When BaSr7Sn16 (space group Pm) is calculated with r2SCAN (remark: doubtful: it includes the strain energy of another functional's geometry), the formation energy is -0.53 eV/atom. We ran r2SCAN50 on hexagonal perovskite BaNiO₃ (+1% biaxial strain in the (0001) plane) and found that its theoretical band gap is 6.18 eV. When Cd₃HgSTe₃ (space group Pm, No. 6) (at 6 GPa) is calculated with HSE06, the volume is 29.3 Å³/atom. We ran PBEsol on CdZnPb₂As₄ (space group I4̄, No. 82) (on the lattice of CdZnPb2Sb4) (remark: without LO-TO splitting) and found that its highest zone-center phonon frequency is 146 cm-1. When 3C-BaOsO₃ (at 12 GPa) is calculated with r2SCAN, the lowest optical phonon at the zone centre (negative if imaginary) is 141.5 cm⁻¹. When Ca2Ga4Se3S5 (space group Pm) is calculated with r2SCAN, the highest zone-centre vibration of the computed cell is 392.0 cm⁻¹ and the energy of mixing from CaGa2S4 and CaGa2Se4 in the Cccm structure is 6.234 meV/atom. We ran r2SCAN+SOC on Al₂Ga₂PAs₃ (space group Pmm2, No. 25) and found that its volume is 22.2 Å³/atom. We ran r2SCAN+D3(BJ) on ordered MoSe₀.₅Te₁.₅ (space group Pm, No. 6) (-3% uniaxial strain along [100]) and found that its lowest optical phonon at the zone centre (negative if imaginary) is 99.41 cm⁻¹.